r2SCAN+rVV10 gives Rb3Ce2InSe6 (space group C2/m) an other spins edge below the valence band top of 1.55 eV and an other spins edge above the conduction band bottom of 0.05 eV.
r2SCAN+rVV10 gives Rb3Pb2US6 (space group C2/m) an other spins edge below the valence band top of 0.11 eV and an other spins edge above the conduction band bottom of 0.32 eV.
r2SCAN+U gives Rb2GaPu3O12 (space group C2/m) an other spins edge below the valence band top of 0.38 eV and an other spins edge above the conduction band bottom of 0.34 eV.
r2SCAN+rVV10 gives C8H20Cl4CuN2O4 (space group P2_1/c) an other spins edge below the valence band top of 0.45 eV and an other spins edge above the conduction band bottom of 2.51 eV.